DFT results

Ti3AuAl2 in P4/mmm, (110) slab, thickness t = 6.0 Å / r2SCAN / mean NN distance: 2.796 Å / slab thickness between the outermost nuclei: 4.071 Å / shortest interatomic distance: 2.782 Å
ordered In2S0.5SeTe1.5 in Cm, substitutional Mg on the In site (next to 5 Te), 1/12 substitution / HSE06+D3(BJ) / electronic DOS in a window of about ±0.4 eV centered on the Fermi energy: 0.185 states/eV per atom
CuMnTe2 in P-4m2 / r2SCAN / electronic DOS in a window of about ±0.4 eV centered on the Fermi energy: 0.445 states/eV per atom / spin polarization around the Fermi energy: 67.06 % / largest local magnetic moment (spin contribution): 4.302 μB
Ta2Rh in I4/mcm / optB88-vdW (remark: doubtful: it includes the strain energy of another functional's geometry) / enthalpy of formation: -0.29 eV per atom
CrB-type NbB in Cmcm, Mg substituting for Nb, 1 in 14 / PBEsol / electronic DOS in a window of about ±0.4 eV centered on the Fermi energy: 0.269 states/eV per atom
AgNCO in P21/m, substitutional As on the O site, 1/8 substitution / r2SCAN+D3(BJ) / total spin magnetic moment of the cell: 1 μB / largest local magnetic moment (spin contribution): 0.131 μB
Cs2KMoBr3Cl3 in Fmm2 / DD-r2SCANH / total magnetic moment per atom: 0.30 μB/atom
K3NiO2 in P42/mnm / r2SCAN / cell parameter a: 6.048 Å / c lattice constant: 6.901 Å / density: 2.737 g/cm3 / mean NN distance: 2.222 Å / shortest interatomic distance: 1.752 Å
Ni2Se3 in R-3c / r2SCAN / electronic DOS in a window of about ±0.2 eV centered on the Fermi energy: 0.559 states/eV per atom
HfZrCGe in P-6m2, neutral antisite Zr on the Hf sublattice, 32 atoms per supercell / HSE06 / electronic DOS in a window of about ±0.4 eV centered on the Fermi energy: 0.309 states/eV per atom
RbSeS2 in P1 / r2SCAN (remark: doubtful: it relaxed to a cell whose proportions differ from the given one's by over 8%) / V/N: 31.8 A^3/atom
TaAlN2 in P3m1, (11-20) surface, 6.2 Å film / HSEsol / calculated bandgap energy: 1.03 eV
UCrC2 in Pnma, substitutional Si on the C site (6-fold site), 1/16 substitution / r2SCAN / electronic DOS in a window of about ±0.4 eV centered on the Fermi energy: 0.962 states/eV per atom
TiNbAl6 in C2/m, (010) slab, thickness t = 3.8 Å / r2SCAN / surface energy per unit area: 2.03 J/m^2
HfGe2SiO8 in Pm, substitutional Ag on the Si site, 1/4 substitution / mTASK / calculated largest Eg near the Fermi energy: 2.469 eV / calculated HOMO-LUMO gap: 0.625 eV
Ba2La2NiTe2O12 in R-3 / PBEsol+DMFT / largest long-lived d-shell local moment in the paramagnetic state: 1.858 μB / max. d-shell μ_inst: 1.900 μB
ordered Sc2Te0.5Se0.5 in P21/m / HSEsol / electronic DOS in a window of about ±0.4 eV centered on the Fermi energy: 0.741 states/eV per atom
Ba2Sr8Mg in P4/mmm, neutral missing Ba atom, 33 atoms per supercell / v2-sregTM / electronic DOS in a window of about ±0.4 eV centered on the Fermi energy: 1.539 states/eV per atom
WTiMo2S8 in Pmm2 / r2SCAN+D3(BJ) / electronic DOS in a window of about ±0.4 eV centered on the Fermi energy: 0.273 states/eV per atom
Mg2Cu3P in P63/mmc / HSE06 (remark: doubtful: it includes the strain energy of another functional's geometry) / enthalpy of formation: -0.26 eV per atom
Hf3CN2 in P-1, neutral missing Hf atom (site 1 of 4), 24 atoms per supercell / r2SCAN / electronic DOS in a window of about ±0.4 eV centered on the Fermi energy: 0.167 states/eV per atom
Ca4Pd2N in I4/mmm, substitutional P on the N site, 1/5 substitution / r2SCAN / substitution energy: 1.14 eV
LaAu2ZnAl2 in C2/m, substitutional Ga on the Au site, 1/8 substitution / GAM (remark: doubtful: it includes the strain energy of another functional's geometry) / substitution energy: -0.23 eV
Pb3SnSe3Te in P4mm, (110) slab, thickness t = 6.3 Å / PBEsol / ionization potential (IP): 3.95 eV